{"compound": "InZnAsTe(01-18) surface", "space_group": "R3m", "system": "terminated by InAs over ZnTe, from the bulk band edges", "method": "HSE06", "E_vac − E_CBM [eV]": 4.2}
{"compound": "ordered Mg0.5Cd0.5S(100) surface", "space_group": "P-4m2", "system": "terminated by MgCdS2 over MgCdS2, from the bulk band edges", "method": "r2SCAN", "E_vac − E_CBM [eV]": 4.0}
{"compound": "AgAlO2", "space_group": "Pna21", "system": "(010) surface, ending in O over AgAl, from the bulk band edges", "method": "HSE06", "E_vac − E_CBM [eV]": 5.0}
{"compound": "ordered Mg0.2Hg0.8S(001) surface", "space_group": "I-4m2", "system": "terminated by half a layer of Hg over S, Hg, S and Mg, from the bulk band edges", "method": "r²SCAN+rVV10", "E_vac − E_CBM [eV]": 5.3}
{"compound": "yttrium scandate(011) surface", "space_group": "Ibca", "system": "terminated by Y2Sc2O6 over O, from the bulk band edges", "method": "r2SCAN", "E_vac − E_CBM [eV]": 0.7}
{"compound": "Al4BaSb2O12(110) surface", "space_group": "I4/m", "system": "terminated by half a layer of Ba over 3 O, from the bulk band edges", "method": "HSE06", "E_vac − E_CBM [eV]": 1.3}
{"compound": "orthorhombic barium vanadium sulfide(010) surface", "space_group": "Cmc2_1", "system": "terminated by S over Ba, from the bulk band edges", "method": "HSE06", "E_vac − E_CBM [eV]": 2.9}
{"compound": "SrMgF4", "space_group": "Cmc21", "system": "(100) surface, ending in SrMgF4 over SrMgF4, from the bulk band edges", "method": "r2SCAN", "E_vac − E_CBM [eV]": 0.1}
{"compound": "C4H14CdCl4N2", "space_group": "P21/c", "system": "(001) surface, ending in HCl over H, from the bulk band edges", "method": "HSE06", "E_vac − E_CBM [eV]": 3.0}
{"compound": "HgCs3Br5(011) surface", "space_group": "Pnma", "system": "terminated by Br over Br and Cs, from the bulk band edges", "method": "r²SCAN+rVV10", "E_vac − E_CBM [eV]": 3.7}
{"compound": "SrRuO3", "space_group": "Cm", "system": "(100) surface, ending in Ru over Sr, from the bulk band edges", "method": "r2SCAN", "E_vac − E_CBM [eV]": 3.8}
{"compound": "ErPtSb", "space_group": "F-43m", "system": "(100) surface, ending in Pt over ErSb, from the bulk band edges", "method": "HSE06", "remark": "4f levels left out", "E_vac − E_CBM [eV]": 3.5}
{"compound": "AuPS4", "space_group": "P-1", "system": "(110) surface, ending in S over S and S, from the bulk band edges", "method": "r²SCAN+rVV10", "E_vac − E_CBM [eV]": 4.8}
{"compound": "Y3Si6N11(100) surface", "space_group": "P4bm", "system": "terminated by N over Si, from the bulk band edges", "method": "HSE06", "E_vac − E_CBM [eV]": 1.4}
{"compound": "TiGe2O6(100) surface", "space_group": "C2/c", "system": "terminated by O over Ti, from the bulk band edges", "method": "r2SCAN", "E_vac − E_CBM [eV]": 4.7}
{"compound": "InAgSeS(110) surface", "space_group": "Cc", "system": "terminated by S over In, S and In, from the bulk band edges", "method": "HSE06", "E_vac − E_CBM [eV]": 5.2}